First-principles data

[ωB97M-V//ωB97X-D3(BJ)] gas-phase dissociative electron attachment e⁻ + ZnCl(hfac) → ZnCl⁻ + hfac, hfac: hexafluoroacetylacetonato (remark: not checked against measurements): thermochemical onset at 0 K = 2.09 eV
[r2SCAN-D4//ωB97X-D3(BJ)] the gas-phase dissociative electron attachment e⁻ + Mo(OMe) → Mo + OCH3⁻ (remark: not checked against measurements): thermochemical onset at 0 K = 1.53 eV
[ωB97M-V//ωB97X-D3(BJ)] gas-phase dissociative ionization e⁻ + Zr(NEt2) → Zr + NEt2⁺ (rearranged) + 2 e⁻ (remark: not checked against measurements; a ground state's spin is unsure; an atom's spin-orbit lowering may be too small): thermochemical onset at 0 K = 8.46 eV
[CCSD(T)//ωB97X-D3(BJ)] dissociative ionization of gas-phase RuO2Br2 by electron impact to give RuOBr2⁺ + O + 2e⁻ (remark: not checked against measurements; some of this molecule's thresholds have a large triples correction): thermochemical onset at 0 K = 13.42 eV
[PBE0-D3(BJ)//ωB97X-D3(BJ)] gas-phase dissociative ionization e⁻ + PCl2(NHMe) → PCl2 + NHMe⁺ (rearranged) + 2 e⁻ (remark: not checked against measurements): thermochemical onset at 0 K = 9.27 eV
[CCSD(T)//ωB97X-D3(BJ)] dissociative electron capture by gaseous AuCl3 to give AuCl2 + Cl⁻ (remark: not checked against measurements): thermochemical onset at 0 K = -2.21 eV
[B2GP-PLYP-D3(BJ)//ωB97X-D3(BJ)] the gas-phase dissociative ionization e⁻ + YCl2(SMe) → YCl2⁺ + SMe + 2 e⁻ (remark: not checked against measurements): thermochemical onset at 0 K = 10.35 eV
[r2SCAN-D4//ωB97X-D3(BJ)] gas-phase dissociative ionization e⁻ + MgCpH → MgH + Cp⁺ + 2 e⁻ (remark: not checked against measurements): thermochemical onset at 0 K = 11.70 eV
[CCSD(T)//ωB97X-D3(BJ)] the gas-phase dissociative electron attachment e⁻ + PO2 → PO⁻ + O (remark: not checked against measurements): thermochemical onset at 0 K = 4.04 eV
[PBE0-D3(BJ)//ωB97X-D3(BJ)] dissociative ionization of gaseous CF3COF by electron impact to give CF3 + FCO⁺ + 2 e⁻, parent molecule: trifluoroacetyl fluoride: thermochemical onset at 0 K = 13.14 eV
[PBE0-D3(BJ)//ωB97X-D3(BJ)] the gas-phase dissociative electron attachment e⁻ + POF3 → POF2 + F⁻ (remark: not checked against measurements): thermochemical onset at 0 K = 2.62 eV
[B2GP-PLYP-D3(BJ)//ωB97X-D3(BJ)] gas-phase dissociative electron attachment e⁻ + pyridazine → C4H3N2 (SMILES [c]1ccnnc1) + H⁻ (remark: not checked against measurements): thermochemical onset at 0 K = 4.26 eV
[ωB97M-V//ωB97X-D3(BJ)] reaction PtOF2(g) + e⁻ → PtF2⁺(g) + O⁻(g) + e⁻ (remark: not checked against measurements; unsure, as CCSD(T) disagrees): thermochemical onset at 0 K = 12.16 eV
[B2GP-PLYP-D3(BJ)//ωB97X-D3(BJ)] reaction CF2Cl2(g) + e⁻ → CF2Cl⁺(g) + Cl⁻(g) + e⁻ (remark: not checked against measurements): thermochemical onset at 0 K = 8.32 eV
[PBE0-D3(BJ)//ωB97X-D3(BJ)] gas-phase dissociative electron attachment e⁻ + Zr(NHMe)(OMe)3 → Zr(NHMe)(OMe)2 + OCH3⁻ (remark: not checked against measurements): thermochemical onset at 0 K = 3.25 eV
[B2GP-PLYP-D3(BJ)//ωB97X-D3(BJ)] gas-phase dissociative electron attachment e⁻ + La(SMe)3 → La(SMe)2⁻ (rearranged) + SMe (remark: not checked against measurements): thermochemical onset at 0 K = 2.91 eV
[CCSD(T)//ωB97X-D3(BJ)] gas-phase dissociative ionization e⁻ + TiMe → Ti⁺ + CH3 + 2 e⁻ (remark: not checked against measurements): thermochemical onset at 0 K = 9.08 eV
[ωB97M-V//ωB97X-D3(BJ)] dissociative ionization of gaseous W(CO)3(NH3) by electron impact to give W(CO)2(NH3) + CO⁺ + 2 e⁻ (remark: not checked against measurements): thermochemical onset at 0 K = 16.91 eV
[PBE0-D3(BJ)//ωB97X-D3(BJ)] gas-phase DEA reaction NbI5 + e⁻ → NbI4⁻ + I (remark: not checked against measurements): thermochemical onset at 0 K = -1.53 eV
[B2GP-PLYP-D3(BJ)//ωB97X-D3(BJ)] gas-phase electron-impact dissociative ionization POCl2 + e⁻ → Cl⁺ + POCl + 2e⁻ (remark: not checked against measurements): thermochemical onset at 0 K = 14.48 eV
[r2SCAN-D4//ωB97X-D3(BJ)] the gas-phase dissociative ionization e⁻ + iPrOH → (CH3)2COH⁺ + H + 2 e⁻, parent molecule: isopropanol: thermochemical onset at 0 K = 9.91 eV
[PBE0-D3(BJ)//ωB97X-D3(BJ)] the gas-phase ion-pair formation e⁻ + IrF(CO)2 → Ir(CO)2⁺ + F⁻ + e⁻ (remark: not checked against measurements; a ground state's spin is unsure): thermochemical onset at 0 K = 9.91 eV
[CCSD(T)//ωB97X-D3(BJ)] gas-phase electron-impact dissociative ionization PdOBr + e⁻ → O⁺ + PdBr + 2e⁻ (remark: not checked against measurements): thermochemical onset at 0 K = 16.02 eV
[PBE0-D3(BJ)//ωB97X-D3(BJ)] gas-phase DEA channel SiF2(NH2)2 + e⁻ → SiF2(NH2)⁻ + NH2 (remark: not checked against measurements): thermochemical onset at 0 K = 3.26 eV